Formula; Symmetry; System; Theory; Remark; Result
monoclinic In₆Ga₂As₅Sb₃; Pm, no. 6; tin incorporated on the arsenic sublattice (site 3 of 5), sublattice concentration 1/10; HSE06; -; substitution energy E_sub 1.2 eV
rhombohedral Rb₂AuCl; R3̄m, no. 166; bromine incorporated on the chlorine sublattice, sublattice concentration 1/7; r2SCAN+D4; -; "calculated largest gap near EF 3.076 eV; calculated electronic gap between occupied and empty levels 3.076 eV"
(110)-oriented monoclinic Au₅In₂ surface; C2/c, no. 15; t_film = 9.6 Å; HSE06; doubtful: it includes the strain energy of another functional's geometry; E_surf 0.7 J/m2
hexagonal Cr₄AuGaC₂; P6̄m2, no. 187; neutral carbon vacancy defect, 32-atom simulation cell; r2SCAN; -; "average nearest-neighbor outward relaxation at the defect site -0.169 angstrom; maximum displacement of a host atom from its unrelaxed position 0.187 angstrom"
YbHg; Pm-3m; (110) surface, 15.6 Å film; HISS; doubtful; near-Fermi-level density of states (DOS, window half-width ≈ 0.2 eV) 0.532 states/eV per atom
(100)-oriented tetragonal EuGa₄ surface; I4/mmm, no. 139; t_film = 4.3 Å; r2SCAN; -; magnetic moment per atom 1.5 Bohr magnetons per atom
wurtz-stannite Cu₂ZnSiS₄; -; nickel incorporated on the zinc sublattice, sublattice concentration 1/4; r2SCAN; -; calculated electronic gap between occupied and empty levels 0.284 eV
(010)-oriented monoclinic LaO₂ surface; C2/m, no. 12; t_film = 6.1 Å; PBEsol; -; VBM depth below vacuum 3.5 eV
Fe7PtNi6; P4/mmm; Co substituting for Ni (site 2 of 3), 16.7% Co; WC; -; "near-Fermi-level density of states (DOS, window half-width ≈ 0.4 eV) 0.939 states/eV per atom; degree of spin polarisation around EF -30.08 %; net spin magnetic moment per cell 23.07 μ_B; largest local spin magnetic moment μ_spin 2.638 μ_B"
monoclinic FrCsAu₆Se₄; C2/m, no. 12; -; PET-MAD-S 1.6 (machine-learned potential); -; atomic volume 31 A^3/atom
rhombohedral Pd₂AgB; R3m, no. 160; neutral nitrogen interstitial, 28 atoms per supercell, pure elements as reference; PET-OMAD-S (machine-learned potential); -; ΔEf 1.6 eV
trigonal HfNi₃Zn₂; P3̄m1, no. 164; copper incorporated on the zinc sublattice (next to 3 Hf, 8 Ni and 3 Zn), sublattice concentration 1/12; r2SCAN; -; "lattice constant a 4.159 angstrom; c 10.33 angstrom; mean distance between the dopant and its 14 nearest neighbours 2.707 angstrom; lattice volume change on a per-atom basis -0.374 %"
(100)-oriented orthorhombic Sr₃Al₂Sn₂ surface; Immm, no. 71; t_film = 6.7 Å; rev-vdW-DF2; doubtful: it includes the strain energy of another functional's geometry; E_surf 0.9 J/m2
Cr2GaC; R-3m; neutral Ga-on-Cr antisite, 28-atom cell, from the pure elements; PBEsol; -; ΔEf 1.8 eV
orthorhombic V₁₃Mo₃; Amm2, no. 38; neutral molybdenum vacancy defect (next to 3 Mo and 11 V), 32-atom simulation cell; WC; -; near-Fermi-level density of states (DOS, window half-width ≈ 0.4 eV) 1.350 states/eV per atom
tetragonal Ca₂In₅Ga; I4/mmm, no. 139; lead incorporated on the indium sublattice (next to 4 Ca, 2 Ga and 6 In), sublattice concentration 1/20; r2SCAN+rVV10+SOC; doubtful: it includes the strain energy of another functional's geometry; substitution energy E_sub 0.1 eV
tetragonal La₂H₅; I4₁/amd, no. 141; -; mBEEF; -; near-Fermi-level density of states (DOS, window half-width ≈ 0.4 eV) 0.179 states/eV per atom
HfTi3Pd2; P4mm; (110) surface, 8.8 Å film; PBEsol; -; E_surf 2.1 J/m2
(100)-oriented tetragonal Y₂InSn₂ surface; P4/mbm, no. 127; t_film = 11.6 Å; HSE06; doubtful: it includes the strain energy of another functional's geometry; E_surf 0.8 J/m2
Sr2RuGa; R3m; neutral Ga-on-Ru antisite, 28-atom cell, from the pure elements; vdW-DF-cx; doubtful: it includes the strain energy of another functional's geometry; ΔEf -0.9 eV
trigonal Nb₂VCN₂; P3m1, no. 156; sulfur incorporated on the carbon sublattice (6-fold site), sublattice concentration 1/8; GAM; -; near-Fermi-level density of states (DOS, window half-width ≈ 0.4 eV) 0.444 states/eV per atom
orthorhombic Fe₂CoPt₃Ni₂; Pmmm, no. 47; manganese incorporated on the iron sublattice, sublattice concentration 1/8; PET-OMat-S (machine-learned potential); -; substitution energy E_sub -0.3 eV
PtSeTe; P3m1; -; optB88-vdW; -; near-Fermi-level density of states (DOS, window half-width ≈ 0.4 eV) 0.351 states/eV per atom
(100)-oriented tetragonal AgCu surface; P4/nmm, no. 129; t_film = 7.1 Å; r2SCAN+SOC; doubtful: it includes the strain energy of another functional's geometry; E_surf 1.4 J/m2